Computed values

crystal & space group & method & remark & elongation of the equilibrium shape & flatness of the equilibrium shape & share of the equilibrium shape on its main form of face [%] & mean surface energy of the equilibrium shape [J/m²] & formation energy of a 5 nm particle [eV per atom] & sphericity of the equilibrium shape \\
\hline
NiAs-type nickel(II) telluride & P6_3/mmc, hexagonal & r²SCAN+rVV10 & with most of the surface rearranged & 1.18 & 1 & 99 & 0.47 & -0.102 & 0.89 \\